Computed values

According to hybrid DFT (HSE06), ZnY2S4 thiospinel has a calculated band gap of 1.61 eV.
At the PW91 level, germanium on the gallium site (site 2 of 3) in monoclinic Nb3Ga3N8 in Pm (1/6 substitution) (remark: doubtful: it includes the strain energy of another functional's geometry) shows a substitution energy of 1.16 eV.
According to DFT (LDA), Bi2Sb4Se6Te3 in C2/m has a bulk modulus of 46 GPa.
According to DFT (r2SCAN), indium on the zinc site (next to 1 S and 3 Se) in trigonal Zn2SSe in P3m1 (1/18 substitution) (remark: doubtful) has a substitution energy of 1.91 eV.